We ran HISS on V_O with added F near the a-HfO2/a-Al2O3 interface (5.5 Å into the amorphous HfO2 from interface 1) (remark: one site in one model; shallow levels aren't counted; includes a wider rearrangement of the stack) and found that its Fermi-level-independent charge state in the band gap of amorphous HfO2 is 1 e.